[r2SCAN+rVV10] film of B1 LaBi(100) on tetragonal AlGaAs2(112) [zincblende (110)] (remark: this method failed a lab check: work of separation): work of separation = 0.673 J m-2